{"compound": "TeO2", "space_group": "P212121, orthorhombic", "system": "(010) slab, 7.4 Å thin film", "method": "GGA-PBEsol", "nearest-neighbor distance averaged over all atoms [Å]": 1.891, "distance between the top and bottom atomic planes of the slab [Å]": 6.748, "closest atom–atom distance [Å]": 1.823}
{"compound": "BiSb", "space_group": "P21/m, monoclinic", "system": "(010) slab, 6.7 Å thin film", "method": "GGA-PBE", "nearest-neighbor distance averaged over all atoms [Å]": 2.881, "distance between the top and bottom atomic planes of the slab [Å]": 4.416, "closest atom–atom distance [Å]": 2.783}
{"compound": "ordered In0.5Ga0.5Se", "system": "two-dimensional structure", "method": "GGA-PBEsol", "nearest-neighbor distance averaged over all atoms [Å]": 2.492, "thickness t measured between outermost atomic centres [Å]": 5.075, "lattice parameter a [Å]": 6.692, "In–neighbour distance averaged over the 4 closest atoms [Å]": 2.636, "Ga–neighbour distance averaged over the 4 closest atoms [Å]": 2.494}
{"compound": "SiO2", "system": "(110)-oriented film, thickness ≈ 9 Å, Se substituted for the outermost O", "method": "GGA-PBEsol", "nearest-neighbor distance averaged over all atoms [Å]": 1.832, "thickness t measured between outermost atomic centres [Å]": 10.02, "distance from a substituent to the closest unsubstituted atom of the slab [Å]": 2.366}
{"compound": "Sb2SeTe2", "space_group": "R-3m, rhombohedral", "system": "two-dimensional structure, thickness of 3 layers", "method": "PBE+D3(BJ)", "nearest-neighbor distance averaged over all atoms [Å]": 2.953, "thickness t measured between outermost atomic centres [Å]": 26.76, "average layer-to-layer distance [Å]": 9.760}
{"compound": "TaNbAsP", "space_group": "Imm2, orthorhombic", "system": "(010) slab, 8.5 Å thin film", "method": "r²SCAN", "nearest-neighbor distance averaged over all atoms [Å]": 2.520, "distance between the top and bottom atomic planes of the slab [Å]": 6.984, "closest atom–atom distance [Å]": 2.463}
{"compound": "ordered RuGe0.5Si0.5", "space_group": "P21, monoclinic", "system": "(100) slab, 4.8 Å thin film", "method": "GGA-PBE", "nearest-neighbor distance averaged over all atoms [Å]": 2.435, "distance between the top and bottom atomic planes of the slab [Å]": 3.378, "closest atom–atom distance [Å]": 2.377}
{"compound": "CaPd2As2", "space_group": "I4/mmm", "system": "(100) surface, 8.6 Å film", "method": "r²SCAN", "nearest-neighbor distance averaged over all atoms [Å]": 2.579, "distance between the top and bottom atomic planes of the slab [Å]": 6.939, "closest atom–atom distance [Å]": 2.436}
{"compound": "ordered Ge0.5Si0.5O2", "space_group": "P21/c, monoclinic", "system": "(010) slab, 4.4 Å thin film", "method": "GGA-PBE", "nearest-neighbor distance averaged over all atoms [Å]": 1.752, "distance between the top and bottom atomic planes of the slab [Å]": 4.062, "closest atom–atom distance [Å]": 1.711}
{"compound": "β-GaSe", "space_group": "P63/mmc, hexagonal", "system": "two-dimensional structure, thickness of 2 layers", "method": "PBE+D3(BJ)", "nearest-neighbor distance averaged over all atoms [Å]": 2.461, "thickness t measured between outermost atomic centres [Å]": 12.79, "average layer-to-layer distance [Å]": 7.978}
{"compound": "Fe4Co", "space_group": "C2/m, monoclinic", "system": "(001) slab, 10.3 Å thin film", "method": "GGA-PBEsol", "remark": "doubtful", "nearest-neighbor distance averaged over all atoms [Å]": 2.350, "distance between the top and bottom atomic planes of the slab [Å]": 9.026, "closest atom–atom distance [Å]": 2.327}
{"compound": "B1 YN", "system": "(110) slab, 5.1 Å thin film", "method": "GGA-PBEsol", "nearest-neighbor distance averaged over all atoms [Å]": 2.350, "distance between the top and bottom atomic planes of the slab [Å]": 3.256, "closest atom–atom distance [Å]": 2.334}